Task: estimate the r2SCAN result for Sr2PtGa2 (space group C2/m).
Answer: principal EFG component V_zz at the Pt site 22.3 ×10²¹ V/m² and (V_xx − V_yy)/V_zz at the Pt site 0.77

Q: What does r2SCAN give for the 193Ir Mössbauer spectrum of IrBiP (space group P21/c)?
A: The electric quadrupole splitting at the iridium nucleus is 1.87 mm/s, the principal EFG component V_zz at the Ir site is 11.5 ×10²¹ V/m² and the (V_xx − V_yy)/V_zz at the Ir site is 0.58.

Task: estimate the r2SCAN+rVV10 and r2SCAN result for CsCl-type thallium(I) iodide.
Answer: polaronic hole mass 1.7 mₑ

Task: estimate the r2SCAN+rVV10 result for a Pm-3m RbGeI3(100)/P3121 BaZnO2(01-12) stack.
Answer: interfacial work of separation 1.26 J/m² and dipole-induced potential shift at the interface 2.89 eV

Task: estimate the HSE06 result for a nickel-for-hafnium substitution (Ni_Hf) in amorphous Hf0.1667Si0.1667O0.6667 (mean over sites) (remark: this method failed its lab check; a learned potential made the glass; only 1 of 6 sites gave a value).
Answer: U_eff (q = -1) 1.32 eV

Task: estimate the r2SCAN result for the 193Ir Mössbauer spectrum of MgIrAs (space group Pnma).
Answer: electric quadrupole splitting at the iridium nucleus 2.46 mm/s, principal EFG component V_zz at the Ir site 14.5 ×10²¹ V/m² and (V_xx − V_yy)/V_zz at the Ir site 0.78

Task: estimate the r2SCAN result for LiVO2(TeO3) (space group P212121).
Answer: single-axis rms displacement u_rms (Li, 298 K) 0.132 Å, single-axis rms displacement u_rms (V, 298 K) 0.081 Å, single-axis rms displacement u_rms (Te, 298 K) 0.081 Å and single-axis rms displacement u_rms (O, 298 K) 0.110 Å

Task: estimate the r2SCAN result for Ti3RhIr2Ga3 (space group P-62m).
Answer: principal EFG component V_zz at the Ir site 22.6 ×10²¹ V/m², (V_xx − V_yy)/V_zz at the Ir site 0.00, absolute value of the nuclear quadrupole coupling constant of iridium 446 MHz and frequency of the uppermost Ir NQR line 223 MHz

Q: What does r2SCAN give for ScHfFeRh (space group P4mm)?
A: The mean spins by Hirshfeld partitioning (Fe) is 0.92 μB.

Task: estimate the r2SCAN + SOC result for MnFeRuSi (space group F-43m).
Answer: Mn orbital magnetic moment (spin quantization axis along [1 −1 1]) 0.022 Bohr magnetons, Fe orbital magnetic moment (spin quantization axis along [1 −1 1]) 0.017 Bohr magnetons, Mn orbital magnetic moment (spin quantization axis along [110]) 0.022 Bohr magnetons and Fe orbital magnetic moment (spin quantization axis along [110]) 0.024 Bohr magnetons

Q: What does r2SCAN give for CePu2O6 (space group P-3m1)?
A: The calculated band gap with SOC is 0.44 eV.

Q: What does r2SCAN+rVV10 give for ZnBeTe2 (space group Cm)?
A: The root mean square displacement (RMSD) of Te along the crystallographic a axis at 298 K is 0.092 Å, the RMS atomic displacement (Te, b axis, 298 K) is 0.095 Å and the root-mean-square displacement of tellurium along the c axis at 298 K is 0.093 Å.